Calculated properties

cubic Cu (Fm-3m), pair of substitutional aluminum (replacing copper) and interstitial hydrogen atoms, 108-site supercell, pair separation 3.14 Å, 3 common host neighbors, H coordinated by 6 Cu by PBEsol on rescaled r2SCAN geometries (remark: not checked against measurements) → binding energy Eb (positive values indicate an attractive interaction) -0.012 eV